Computed values

Within PBE, In5AlN2Sb4 [Pm] is found to have a formation energy per atom of 0.13 eV per atom.

The S_Se^{0} defect in Ti2S3Se [P3m1] (24-atom cell) was studied in GFN1-xTB (tight binding) (remark: doubtful: it relaxed to a cell whose proportions differ from the given one's by over 8%), where its electronic density of states near the Fermi level (within about 0.4 eV) equals 0.774 states/eV per atom.